{"formula": "Au2Ag6Bi", "sg": "Immm", "case": "at 3 GPa", "xc": "r2SCAN meta-GGA", "remark": "doubtful: the k-mesh, or the interpolation on it, may be too coarse", "density of states within about 0.2 eV of the Fermi level [states/eV per atom]": 0.237}